Computed values

* orthorhombic CoSc2Sn2 (Ibam): r²SCAN plasma frequency 1.95 eV, rms Fermi velocity 2.52 ×10⁵ m/s, resistivity times mean free path 35.2 ×10⁻¹⁶ Ω m², lowest plasma frequency 1.61 eV, highest plasma frequency 2.10 eV, resistivity times mean free path along best axis 30.9 ×10⁻¹⁶ Ω m²